PBEsol predicts that cubic K2SiF6 has a formation energy from the elements of -3.2 eV atom⁻¹. Experiment gives it a formation enthalpy of -2956 kJ/mol (298 K).

PW91 predicts that SrAl2HfO6 (Imm2) (on the lattice of BaAl2HfO6) has an electron effective mass m* of 1.26 mₑ.

PBEsol gives an isolated sheet of BiAgPCl (+1% biaxial strain in its plane) a minimum optical phonon frequency ω_min at the Γ point (imaginary modes negative) of 36.14 cm^-1.

PET-OMat-S (machine-learned potential) predicts that WBi2O6 (Cmce) (+1% uniaxial strain along [001]) has a strain energy Es of 0.813 meV/atom and an applied uniaxial stress (σ > 0 for tension) of 1.873 GPa.

PBEsol gives Sr2TiSnO6 (I4/m) (+1.5% uniaxial strain along [001]) (remark: doubtful) a direction-averaged hole mass mh (harmonic mean) of 1.808 mₑ.

PBE+U gives CrNa2KO3 (P4_2/mnm) a largest single-site spin moment (m_max) of 2.890 μB.

PBEsol gives YAl2InN4 (P2/m) a bulk modulus of 205 GPa.

PBEsol gives SnCaO3 (R-3) (at 9 GPa) a volumetric change of -5.993 %.

PBE gives CdZn3S3Se (Cm) (+1.6% biaxial strain in the (001) plane) a minimum optical phonon frequency ω_min at the Γ point (imaginary modes negative) of 53.73 cm^-1, an average high-frequency dielectric constant of 6.291 and a static refractive index n(0) averaged over directions of 2.508.

LDA gives ScAlN2 (R-3m) (remark: without LO-TO splitting) a highest Γ-point phonon frequency of 699 cm^-1.

PBEsol gives Pb4Cd4S7Se (Cm) (+1.2% uniaxial strain along [001]) a volume of 28 Å³ per atom.

PBEsol+D3(BJ) gives BiAuNF (P3m1) a density of electronic states g(E) within roughly 0.2 eV on either side of the Fermi level of 0.444 states/eV per atom and an average band velocity magnitude at EF of 5.605 10⁵ m/s.

PBE+D3(BJ) predicts that CuBr-IV (P4/nmm) (+2.25% biaxial strain in the (001) plane) (remark: doubtful: the cell may not be fully relaxed) has a unit-cell edge length c of 5.571 Å, a ρ_calc of 5.676 g/cm3, an average nearest-neighbor distance of 2.507 Å, a distance from copper to the closest atom in its first coordination shell of 2.507 Å and a lattice strain Δd/d0 of the (001) planes of -2.951 %. Experimentally, unstrained CuBr (γ, F-43m) has a density of 5.132 g/cm³ (289 K, pycnometry).

PBE0 gives Al2InScO6 (R3) a computed smallest valence-to-conduction band gap at the same k-point of 6.275 eV.

PBE gives ordered Mg0.5Zn0.5S0.5Se0.25Te0.25 (P1) (-3% biaxial strain in the (001) plane) an electron effective mass m* of 0.19 mₑ.

PBE gives ordered CdSe0.5Te0.5 (P3m1) a bulk modulus of 39 GPa.

LDA predicts that cubic perovskite PbSnO3 (Pm-3m) (remark: doubtful) has a direction-averaged hole mass mh (harmonic mean) of 1.251 mₑ.

r²SCAN predicts that ordered Sr0.25Ca0.75Si2 (C222) has a volume of 21 Å³ per atom.

PBE predicts that hcp Mg (at 1.5 GPa) (remark: doubtful) has a density of electronic states g(E) within roughly 0.2 eV on either side of the Fermi level of 0.360 states/eV per atom.

PBE gives vacancy-ordered double perovskite HfCs2Cl6 (on the lattice of Cs2GeCl6) an average nearest-neighbor distance of 2.747 Å and a mean bond length between the Hf site and its 6 nearest neighbours of 2.461 Å.

rev-vdW-DF2 gives W2O5 (Cmmm) a volume of 13 Å³ per atom.

PBEsol predicts that Ag12Sn3Sb (Pmm2) (+0.5% uniaxial strain along [100]) has a distance from Sb to its farthest first-shell neighbor of 3.010 Å and an average Poisson strain of -0.193 %.

PBE predicts that SnSi2O6 (C222) (on the lattice of GeSi2O6) has an average nearest-neighbor distance of 1.648 Å and a mean bond length between the Sn site and its 4 nearest neighbours of 1.926 Å.

LDA gives an isolated sheet of InB2N3 (+3% uniaxial strain in its plane, at right angles to a shortest lattice vector) a conduction band minimum below the vacuum level of 2.3 eV.

PBE gives ordered CuGa0.5Al0.5O2 (P-3m1) an elastic modulus C33 of 485.9 GPa, an elastic modulus C44 of 33.79 GPa, a Poisson's ratio (Hill) of 0.313, a polycrystalline P-wave velocity of 6.725 km/s, a shear sound speed (polycrystalline) of 3.508 km/s and an elastic Debye temperature θD of 528.0 K.

PBEsol gives NiPd3Ge2Si2 (Pm) a volume of 15 Å³ per atom.

PBEsol gives Pb6SeTe5 (P2/m) a computed VBM–CBM gap of 0.4 eV.

PBE gives NbSi7C8 (P3m1) a density of electronic states g(E) within roughly 0.4 eV on either side of the Fermi level of 0.125 states/eV per atom.

PET-OMat-S (machine-learned potential) predicts that ZnSO4 (F-43m) (at 6 GPa) has a minimum optical phonon frequency ω_min at the Γ point (imaginary modes negative) of -177.6 cm^-1.

SCAN predicts that PbHgSTe (Pmm2) has a computed VBM–CBM gap of 0.0 eV.

Stillinger-Weber (force field) predicts that ordered HgS0.25Se0.25Te0.5 (Pm) has a volume of 30 Å³ per atom.

PBE gives cubic BaSnO3 (Pm-3m) (remark: without LO-TO splitting) a highest Γ-point phonon frequency of 569 cm^-1. In the lab, it shows a highest zone-centre phonon of 723 cm⁻¹ (cubic perovskite, single crystal, LO3 mode, flux-grown, far-IR spectroscopy).